Calculations on P substituting for S (site 2 of 2) in a sheet of Sn3S5Se (1 in 20) with r²SCAN (remark: doubtful) yield a work function Φ of 6.51 eV.
With HSE03, we obtain for Zr4GeC2As(11-20) (space group P-6m2, No. 187) (6.7 Å film) a work function Φ of 3.21 eV.
Calculations on a (100)-oriented surface of zirconium nickel boride ZrNi5B2 (space group Immm, No. 71) (5.1 Å film) with HSE yield a work function Φ of 4.38 eV.
With HSE, we obtain for a (110)-oriented surface of hafnium gallium nitride Hf3GaN (space group Cmcm, No. 63) (6.4 Å film) a work function Φ of 3.56 eV.
Calculations on a (100) film of NiHfAs2 (about 10 Å thick (on the ordered crystal's own axes), with Bi for the outermost As) with HSE yield a work function Φ of 3.97 eV.
With GGA-PBEsol, we obtain for a (10-10) film of CaHgSn (about 8 Å thick) a work function Φ of 4.16 eV.
Calculations on a (010)-oriented surface of Ir-In compound IrIn3 (space group Pnma, No. 62) (12.5 Å film) with HSE yield a work function Φ of 3.86 eV.
Calculations on a (100)-oriented surface of La-Co-Bi compound La4CoBi2 (space group I4/mmm, No. 139) (7.4 Å film) with HISS yield a work function Φ of 3.04 eV.
Calculations on a (100)-oriented surface of zirconium cobalt germanide Zr2CoGe (space group P2_1/m, No. 11) (10.1 Å film) with HISS yield a work function Φ of 3.46 eV.
Calculations on CuAl2-type Ta2Ni(100) (12.3 Å film) with r²SCAN yield a work function Φ of 3.65 eV.
Calculations on the (100) surface of LuB2C (space group Pbam) (13.3 Å film) with r²SCAN yield a work function Φ of 3.32 eV.
Calculations on a (110) surface slab of Ir-Rh compound IrRh4 (about 8 Å thick ({210} on the underlying cubic axes)) with HSE yield a work function Φ of 4.66 eV.
With HSE, we obtain for the (100) surface of LaRhPdSi2 (space group I-4m2) (8.3 Å film) a work function Φ of 4.02 eV.
With r²SCAN, we obtain for Nb4C2SiGe(11-20) (space group P-6m2, No. 187) (4.8 Å film) a work function Φ of 4.08 eV.
With DFT-LDA, we obtain for Si5C3(11-20) (space group P3m1, No. 156) (7.9 Å film) a work function Φ of 5.00 eV.
Calculations on the (100) surface of MgPt2Si2 (space group C2/m) (9.9 Å film) with r2SCAN-L yield a work function Φ of 4.19 eV.
With rMS-RPBEl, we obtain for the (100) surface of CaCu4Zn4 (space group I4/m) (8.2 Å film) (remark: doubtful: the cells may differ in a second way, such as a distortion that only some of them made, so their differences needn't come from the stated change) a work function Φ of 3.58 eV.
Calculations on ordered PdIn0.5Ga0.5(110) (space group P4/mmm, No. 123) (6.5 Å film) with GGA-PBEsol yield a work function Φ of 4.68 eV.
Calculations on the (100) surface of AuSn (space group Pnma) (8.7 Å film) with HSE yield a work function Φ of 4.38 eV.
With MGGAC, we obtain for the (11-20) surface of PtB (space group P-3m1) (4.6 Å film) (remark: doubtful) a work function Φ of 5.19 eV.
Calculations on a (110)-oriented surface of barium nickel antimonide BaNiSb (space group P2_13, No. 198) (9.7 Å film) with r²SCAN yield a work function Φ of 2.36 eV.
Calculations on a (11-20)-oriented surface of Pd-Au-Cu-Sn compound Pd2AuCuSn4 (space group P-3m1, No. 164) (10.3 Å film) with r²SCAN yield a work function Φ of 4.58 eV.
With HSE, we obtain for a (10-10)-oriented surface of platinum aluminum silicide PtAl4Si (space group R-3m, No. 166) (6.1 Å film) a work function Φ of 4.34 eV.
With GGA-PBEsol, we obtain for the (110) surface of CaY2Cu (space group P4/mmm) (4.9 Å film) a work function Φ of 2.97 eV.
With r²SCAN, we obtain for a (001) surface slab of Mg-In-Sn compound Mg5In2Sn2 (about 12 Å thick (on the ordered crystal's own axes), with Cd for the outermost In) a work function Φ of 3.71 eV.
Calculations on a (010)-oriented surface of Ti-Al compound TiAl5 (space group C2/m, No. 12) (12.8 Å film) with v2-sregTM yield a work function Φ of 4.00 eV.
Calculations on the (101) surface of Nb5Te4 (space group I4/m) (10.3 Å film) with GGA-PBEsol yield a work function Φ of 3.99 eV.
Calculations on the (010) surface of TaPd2 (space group Immm) (5.8 Å film) with r²SCAN yield a work function Φ of 4.37 eV.
With GGA-PBEsol, we obtain for the (100) surface of CaRh2Si2 (space group I4/mmm) (4.0 Å film) a work function Φ of 4.17 eV.
Calculations on a (001) film of ZrTiSi (about 7 Å thick (on the ordered crystal's own axes), with Nb for the outermost Zr) with r²SCAN yield a work function Φ of 4.00 eV.
With GGA-PBEsol, we obtain for LaNiGeN(100) (space group P4/nmm, No. 129) (3.8 Å film) a work function Φ of 3.05 eV.
Calculations on a (110)-oriented surface of W-Ir-Co compound WIr3Co2 (space group C2/m, No. 12) (5.1 Å film) with GGA-PBEsol yield a work function Φ of 4.82 eV.